the gas-phase reaction [Al(SMe)3]2 → 2 Al(SMe)3 by CCSD(T)//PBE0-D3(BJ) (remark: not checked against measurements) -> dissociation enthalpy at 298 K 167.8 kJ/mol
gas-phase reaction [BH2(OMe)]2 → 2 BH2(OMe) by r2SCAN-D4//PBE0-D3(BJ) (remark: not checked against measurements) -> dissociation enthalpy at 298 K 46.6 kJ/mol
gas-phase reaction [Li(OMe)]2 → 2 Li(OMe) by CCSD(T)//PBE0-D3(BJ) (remark: not checked against measurements) -> dissociation enthalpy at 298 K 239.8 kJ/mol
gas-phase reaction [ZnH(OH)]2 → 2 ZnH(OH) by ωB97M-V//PBE0-D3(BJ) (remark: not checked against measurements) -> dissociation enthalpy at 298 K 153.3 kJ/mol, Gibbs energy of reaction at 298 K and 1 bar 106 kJ/mol, Gibbs energy of reaction at 500 K and 1 bar 74 kJ/mol, Gibbs energy of reaction at 700 K and 1 bar 44 kJ/mol
gas-phase reaction [InMe2Cl]2 → 2 InMe2Cl by CCSD(T)//PBE0-D3(BJ) -> dissociation enthalpy at 298 K 135.9 kJ/mol
the gas-phase reaction Ru2Cl4(CO)6 → 2 RuCl2(CO)3 by ωB97M-V//PBE0-D3(BJ) (remark: not checked against measurements) -> dissociation enthalpy at 298 K 223.5 kJ/mol
gas-phase reaction [Lu(OMe)3]2 → 2 Lu(OMe)3 by r2SCAN-D4//PBE0-D3(BJ) (remark: not checked against measurements) -> dissociation enthalpy at 298 K 283.1 kJ/mol
the gas-phase reaction [WH5]2 → 2 WH5 by ωB97M(2)//PBE0-D3(BJ) (remark: not checked against measurements; far from the other functionals) -> dissociation enthalpy at 298 K 425.3 kJ/mol
gas-phase reaction Al2Cl6 → 2 AlCl3 by ωB97M(2)//PBE0-D3(BJ) -> dissociation enthalpy at 298 K 127.1 kJ/mol
gas-phase reaction [Al(NCO)3]2 → 2 Al(NCO)3 by CCSD(T)//PBE0-D3(BJ) (remark: not checked against measurements) -> dissociation enthalpy at 298 K 197.6 kJ/mol
gas-phase reaction [VI4]2 → 2 VI4 by PBE0-D3(BJ) (remark: not checked against measurements; a ground state's spin is unsure; the dimer is a loose pair) -> dissociation enthalpy at 298 K 26.7 kJ/mol, reaction entropy at 298 K and 1 bar 180 J/(mol K)
gas-phase reaction [BEt3]2 → 2 BEt3 by ωB97M-V//PBE0-D3(BJ) (remark: not checked against measurements; the dimer is a loose pair) -> dissociation enthalpy at 298 K 20.1 kJ/mol, Gibbs energy of reaction at 298 K and 1 bar -26 kJ/mol, Gibbs energy of reaction at 500 K and 1 bar -61 kJ/mol, Gibbs energy of reaction at 700 K and 1 bar -95 kJ/mol